Si(111), with one H on each top Si atom, etch step (*Si)3SiH + HBr(g) → (*Si)2SiHBr + *SiH (HBr breaking the Si-Si back bond), 1.15 nm² cell by r2SCAN+rVV10 => silicon-bromine distance in the transition-state geometry, for the bond that forms 3.04 Å, silicon-hydrogen distance in the transition-state geometry, for the bond that forms 1.70 Å, Br-H separation at the saddle point (bond broken in the reaction) 2.19 Å, Si-Si distance at the transition state, a bond that the reaction breaks 2.80 Å, ν_imag of the transition state (lower bound) 350 cm-1
Si₀.₅Ge₀.₅(100) surface with OH on the Si atom and H on the Ge atom of every dimer, on alternating sides of the dimer row, etch step (*Ge)2(*GeH)Si(OH) + HBr(g) → (*Ge)2(*GeH)SiBr + H2O(g) (HBr replacing OH), at the Si that starts bonded to O at 1.66, Ge at 2.39, Ge at 2.39 and Ge at 2.46 Å, whose 1.66 Å bond breaks, 1.22 nm² cell by r2SCAN+rVV10 (remark: one random arrangement of the alloy) => Si-Br distance at the transition state (a bond that the reaction forms) 2.66 Å, O-H distance at the transition state (a bond that the reaction forms) 0.99 Å, scissile Br–H bond length in the transition structure 2.26 Å, scissile Si–O bond length in the transition structure 1.96 Å